CoNiAg (space group P3m1) (on the lattice of CoNiCu) was studied in DFT (PBEsol), where its magnetic moment per atom equals 0.67 μB/atom.

Within DFT (PBEsol), monoclinic AuAsO2 (space group C2/m, monoclinic) is found to have a ΔEf of -0.64 eV/atom.